Computed values

| Formula | Case | Method | Remark | Interaction energy (2 Å apart) [eV] | Interaction energy (2.2 Å apart) [eV] | Interaction energy (2.4 Å apart) [eV] |
|---|---|---|---|---|---|---|
| isolated neutral Te–Pb atom pair | lowest-lying state found, measured from the free-atom dissociation limit | scalar-relativistic PBE0 | not checked against measurements; lacks spin-orbit coupling, which matters here | 1.922 | -1.941 | -3.479 |